Simulation summary

DD-PBE0 gives interstitial H in amorphous In-Ga-Zn oxide (In:Ga:Zn = 3:2:1) (174-atom sample no. 2, Fermi level at the conduction band minimum, against ½H2) (remark: a learned potential made the glass; not checked against measurements; includes a lasting rearrangement of the glass) a formation energy at the energetically preferred site for a hydroxyl beside a pair of trapped electrons, net charge -1 of -0.79 eV.
rev-vdW-DF2//r2SCAN+rVV10 gives the etch step (*Ge)(*Si)(*SiH)SiH + H2O2(g) → (*Ge)(*SiH)SiH(OH) + *Si(OH) (H2O2 breaking the Si-Si back bond; Ge in place of one of the site's Si neighbours) on Si(100)-(2×1) slab fully H-capped at the dimers, one H per dimer atom (lateral cell area of 1.18 nm²) (remark: not checked against measurements) an adsorption energy of the unreacted molecule (negative = exothermic) of -0.27 eV and a reaction energy with the separated reactants as the zero of energy of -3.90 eV.
RPBE ΔSCF on r2SCAN+rVV10 geometries predicts that an O atom (bonded to C, and to 2 Mo of the surface) of intact adsorbed hexafluoroacetylacetone (enol) on bare Mo(110) (coverage 0.89 per nm²) (remark: not checked against measurements) has a core-level O 1s binding-energy shift (relative to O bonded to C in gaseous Hhfac, after adding the adsorbate-free surface's work function) of -2.86 eV.
LAK gives HfBi2 (space group Pnnm) (r2SCAN structure, axes c < a < b) (remark: without dispersion, so weakly bound layers or chains may lie too far apart) a G/A (ballistic) across (111) of 0.112 ×10¹⁵ S/m².
PBEsol ΔSCF on r2SCAN+rVV10 geometries predicts that a surface Ga atom (bonded to 4 O, and to O of the adsorbate; 2.2 Å below the adsorbate-free surface's top heavy atom) beside intact adsorbed MoO2Cl2 on bare amorphous InGaZnO4 substrate (adsorbed at an areal density of 0.86/nm²) (remark: its lab check passed, but had no case like this; one small patch, and a learned potential made the glass; partly dissociated, with a bond stretched by over 18%; its calibration, in a metal, may not carry over; at best metastable, as a reacted form is lower) has a Ga 2p3/2 core-level binding energy (CLBE, from the surface's pre-adsorption vacuum level, aligned to one measured peak) of 1123.33 eV.
HSE gives Cl_O in amorphous Ga-Zn oxide (Ga:Zn = 1:5) (remark: a learned potential made the glass; not checked against measurements) a σ(ΔE_rxn) over sites for filling V_O from ½Cl2 (q = 0 → +1, E_F = E_C) of 0.58 eV and a σ(ΔE_rxn) over sites for filling V_O from ½Cl2 (q = +2 → +1, E_F = E_C) of 0.60 eV.
HSEsol gives substitutional Mg on the Sn site (Mg_Sn) in rutile tin dioxide (energetically preferred configuration in each charge state) (remark: the supercell may bias an open shell's anisotropy; not checked against measurements) a rate of change of formation energy with (001) in-plane biaxial tensile strain at charge 0 of -63 meV/% and a strain derivative of the defect formation energy under uniaxial tension along [100], charge state 0 of -13 meV/%.
PBEsol ΔSCF on r2SCAN+rVV10 geometries predicts that a C atom (in C7H9Ru; bonded to H, 2 C and Ru; one of 4 alike) of the adsorbed product of the step O-H* + Ru(EtCp)(dmpd) → O-Ru(EtCp)* + Hdmpd (dmpd = 2,4-dimethylpentadienyl) on hydroxylated monoclinic HfO2(-111), with 2.3 terminal OH and 2.3 bridging OH per nm² (coverage 0.76 per nm²) (remark: its lab check passed, but had no case like this; the product may have lower forms) has a C 1s core-level binding energy (CLBE, from the surface's pre-adsorption vacuum level, aligned to one measured peak) of 289.96 eV.